First-principles data

formula, space group, functional, result
CrHg2F8, No. 12, r2SCAN+U+rVV10, μ_0M_s 0.15 T
Hf2FeRu, P4/mmm, DFT-r2SCAN, ρ × λ (worst axis) 29.5 ×10⁻¹⁶ Ω m²
GaPr, No. 63, DFT-r2SCAN, "Drude plasma frequency 2.87 eV; root-mean-square Fermi velocity 3.20 ×10⁵ m/s; product of electrical resistivity ρ and carrier mean free path λ 21.2 ×10⁻¹⁶ Ω m²; ħω_p,min 2.46 eV; largest principal value of ω_p 3.38 eV; product of bulk resistivity and mean free path (ρ_0λ) along the optimal axis 15.4 ×10⁻¹⁶ Ω m²"
ErPaMoO6, P42nm, DFT-r2SCAN, m_e* (DOS) 6.8 m₀; N_c at 300 K 4.5e+20 cm^-3; E(next same-spin CB) − E(lowest CB) 0.00 eV; separation between the spin-up and spin-down conduction band minima 0.74 eV; effective mass of a hole (m*_h) 14 m₀; valence band DOS mass 8.8 m₀